According to r2SCAN, Ti4SbAs2P (P-3m1) has a Fermi-level DOS including spin-orbit effects of 0.60 per eV per atom.
At the r2SCAN level, Hf2ZrAlN (Cmcm) shows a Fermi-level DOS including spin-orbit effects of 0.47 per eV per atom and a spin-orbit-corrected cohesive energy E_coh of 6.27 eV/atom.
At the r2SCAN level, Y3IrO (Cmcm) shows a Fermi-level DOS including spin-orbit effects of 0.57 per eV per atom and a spin-orbit-corrected cohesive energy E_coh of 5.97 eV/atom.
At the r2SCAN level, Pd3BiSb (C2/m) shows a Fermi-level DOS including spin-orbit effects of 0.41 per eV per atom.
According to r2SCAN, Pd8Si2Sb (C2/m) has a Fermi-level DOS including spin-orbit effects of 0.39 per eV per atom.
At the r2SCAN level, Y2Au3Ga4Al (P-4m2) shows a Fermi-level DOS including spin-orbit effects of 0.34 per eV per atom.
At the r2SCAN level, Y4C2BiSb (P-6m2) shows a Fermi-level DOS including spin-orbit effects of 0.30 per eV per atom.
According to r2SCAN, CaZnPb (P6_3mc) has a Fermi-level DOS including spin-orbit effects of 0.13 per eV per atom.
At the r2SCAN level, ordered In1.5Ga3.5Sn (P2/m) shows a Fermi-level DOS including spin-orbit effects of 0.42 per eV per atom.
According to r2SCAN, TaFePd14 (P4/mmm) has a Fermi-level DOS including spin-orbit effects of 0.83 per eV per atom.
According to r2SCAN, Hf2Ta2C3 (C2/m) has a Fermi-level DOS including spin-orbit effects of 0.24 per eV per atom and a spin-orbit-corrected cohesive energy E_coh of 7.99 eV/atom.
According to r2SCAN, NaLi2HfF8 (I-4) has a Fermi-level DOS including spin-orbit effects of 0.64 per eV per atom and a spin-orbit-corrected cohesive energy E_coh of 4.68 eV/atom.